First-principles data

With r2SCAN+rVV10, we obtain for C12H16INO2S (P2_1) a dNN(C–H) of 1.08 angstrom, a C–C nearest-neighbor distance of 1.39 angstrom, a dNN(O–S) of 1.44 angstrom, a dNN(C–N) of 1.48 angstrom and a dNN(C–I) of 2.17 angstrom.
Calculations on Mg4Pd4Pt5 (I4/m) with r²SCAN yield an absorptive part of the interband relative permittivity at 0.5 eV of 79, an absorptive part of the interband relative permittivity at 0.75 eV of 61, an absorptive part of the interband relative permittivity at 1 eV of 51, an absorptive part of the interband relative permittivity at 1.25 eV of 41, an absorptive part of the interband relative permittivity at 1.5 eV of 33 and an absorptive part of the interband relative permittivity at 2 eV of 22.
With r²SCAN, we obtain for Y3Ni4Ga4 (Immm) a formation energy of -0.60 eV per atom.
Calculations on Na2Zn3Cl8 (R-3m) with HSE06 yield a calculated minimum direct band gap of 5.55 eV and a calculated band gap with SOC of 5.50 eV.
Calculations on V2Ni9Zn (P4/mmm) with r²SCAN yield a formation energy of -0.21 eV per atom.
With r²SCAN, we obtain for Ca3MgO (Pm-3m) a dNN(Ca–O) of 2.48 angstrom and a dNN(Ca–Mg) of 3.51 angstrom.
Calculations on Sc2Rh4InGa (P4/mmm) with r²SCAN yield a volume-specific absorption cross-section σ_abs/V of a small sphere in H₂O (400–700 nm) of 16 μm²/μm³ and a volume-specific absorption cross-section σ_abs/V of a small sphere in H₂O (700–1350 nm) of 4.8 μm²/μm³.
With r²SCAN, we obtain for MgPd14Bi (P4/mmm) an average Mg Bader charge of 1.62 e, an average Pd Bader charge of -0.17 e and an average Bi Bader charge of 0.75 e.
Calculations on Y5PdS4 (C2/m) with r²SCAN yield a spectral reflectance R(λ) at 450 nm of 32 %, a spectral reflectance R(λ) at 550 nm of 46 %, a spectral reflectance R(λ) at 633 nm of 56 % and a spectral reflectance R(λ) at 650 nm of 56 %.
Calculations on NaAcCd2O4 (I4/mmm) with r²SCAN yield an electron effective mass for density of states calculations of 0.18 mₑ, a conduction-band effective DOS at room temperature of 1.9e+18 per cm³, an energy separation to the next conduction band of 4.89 eV, a mh* of 0.73 mₑ, a density of states effective mass of holes of 4.8 mₑ and a hole effective density of states (Nv) at room temperature of 2.7e+20 per cm³.
With r²SCAN, we obtain for NbV3Mo4 (P4/mmm) an absorptive part of the interband relative permittivity at 0.5 eV of 66, an absorptive part of the interband relative permittivity at 0.75 eV of 40, an absorptive part of the interband relative permittivity at 1 eV of 30, an absorptive part of the interband relative permittivity at 1.25 eV of 30, an absorptive part of the interband relative permittivity at 1.5 eV of 30 and an absorptive part of the interband relative permittivity at 2 eV of 28.
Calculations on Ba3Al2Sn4 (C2/m) with HSE06 yield a calculated band-gap energy of 0.00 eV.
With r²SCAN, we obtain for Zr2FeIr2CuAl2 (P-4m2) a mean Zr Bader volume of 12.4 Å^3, a mean Fe Bader volume of 14.7 Å^3, a mean Ir Bader volume of 26.7 Å^3, a mean Cu Bader volume of 14.7 Å^3 and a mean Al Bader volume of 7.7 Å^3.
With r²SCAN, we obtain for La2RuPdC (P4/mmm) a principal EFG component Vzz at the C site of -3.72 ×10²¹ V/m² and an EFG asymmetry parameter η at the C site of 0.00.
Calculations on Sr4As2O (P2_1/m) with r2SCAN+rVV10 yield a conduction-band effective mass of 0.21 mₑ.
Calculations on Cu7Ag (P4/mmm) with r²SCAN yield an orbital-resolved DOS at EF for Cu 3d (eV⁻¹ per Cu atom) of 0.097 and an orbital-resolved DOS at EF for Ag 4d (eV⁻¹ per Ag atom) of 0.051.
With r²SCAN, we obtain for TiPdGe (P6_3mc) an orbital-resolved DOS at EF for Ti 3d (eV⁻¹ per Ti atom) of 0.43, an orbital-resolved DOS at EF for Pd 4d (eV⁻¹ per Pd atom) of 0.12, an orbital-resolved DOS at EF for Ge 4s (eV⁻¹ per Ge atom) of 0.004 and an orbital-resolved DOS at EF for Ge 4p (eV⁻¹ per Ge atom) of 0.097.
Calculations on Ni2CuZn (P4/mmm) with r²SCAN yield a ρλ along the worst axis of 8.47 ×10⁻¹⁶ Ω m².
With HSE06, we obtain for C9H11N3O2S (Cc) a calculated band-gap energy of 3.33 eV.
With r²SCAN, we obtain for Y3Ni2In3 (P-62m) a lightness in the CIE L*a*b* color space of 78, an a* of 0.00, a b* of 5 and a C* of 5.
Calculations on Pd8Bi4Se (Pmm2) with r²SCAN yield an unscreened intraband plasma energy of 3.19 eV, a minimum principal-axis bare plasma energy ħω_p,min of 1.82 eV, a lowest plasmon frequency of 13.13 eV, a plasmonic quality factor −ε1/ε2 at 633 nm of 0.34, a solar absorptance at zero transmittance of 35 % and a visible light transmission (VLT) through a 10 nm film of 23 %.
Calculations on Na2CeCdSe4 (P2/m) with r2SCAN+rVV10 yield a ΔE(VB1–VB2) of 0.15 eV.
With r²SCAN, we obtain for MgCr2O7 (P21) an effective electron mass at 6° to the [101] direction of 7.4 mₑ, a me* along b of 8.7 mₑ and an effective electron mass at 7° to the [10−1] direction of 46 mₑ.
With r²SCAN, we obtain for Sr2Ag6Zn3 (R-3c) a dNN(Ag–Zn) of 2.65 angstrom and a dNN(Sr–Ag) of 3.28 angstrom.
Calculations on ScNb6Cl18 (R-3) with r2SCAN+rVV10 yield a number of 3d electrons per scandium atom in filled states of 1.5, a number of 4d electrons per niobium atom in filled states of 3.8, a normalized first moment of the occupied Nb 4d projected density of states about the VBM of -3.33 eV, a number of 3p electrons per chlorine atom in filled states of 5.3 and a normalized first moment of the occupied Cl 3p projected density of states about the VBM of -4.41 eV.
Calculations on Na3ZrV2Se6 (C2/m) with r²SCAN yield an energy separation to the next valence band of the same spin of 0.00 eV.
Calculations on Li2Rh2GeO6 (C2/m) with r²SCAN yield a dNN(Ge–O) of 1.88 angstrom, a dNN(Rh–O) of 2.02 angstrom and a dNN(Li–O) of 2.16 angstrom.
With r2SCAN+SOC, we obtain for MnPtI6 (P-31m) a MCA constant of -0.32 MJ/m³ and a magnetic anisotropy energy (MAE) of -0.58 meV per magnetic atom.
With r²SCAN, we obtain for Li3Ta3TeO12 (P1) an average Li Bader charge of 0.91 e, an average Ta Bader charge of 3.06 e, an average Te Bader charge of 3.53 e and an average O Bader charge of -1.29 e.
With HSE06, we obtain for Sr2SiF8 (C2/m) a calculated band-gap energy of 8.94 eV.
Calculations on Y2MgC (P6_3/mmc) with r²SCAN yield a shear modulus μ of 28.9 GPa, an E of 73.5 GPa, a Poisson's ratio of 0.27, a crystal density of 3.71 g/cm^3, a bulk modulus −V(∂P/∂V) of 53.2 GPa and a universal anisotropic index of 1.4.
With r²SCAN, we obtain for Rb2ThSi3O9 (P6_3/m) a second-order elastic constant C11 of 92.9 GPa, a second-order elastic constant C12 of 27.1 GPa, a second-order elastic constant C13 of 37.7 GPa, a second-order elastic constant C33 of 108 GPa and a second-order elastic constant C44 of 27.6 GPa.